Simulation summary

When a neutral V-on-Mo antisite (site 1 of 2) in VMo2CrN4 (space group P3m1) (32-atom cell) is calculated with PBEsol, the density of states within about 0.4 eV of the Fermi level is 0.413 states/eV per atom and the net spin moment of the cell is 0.034 μB.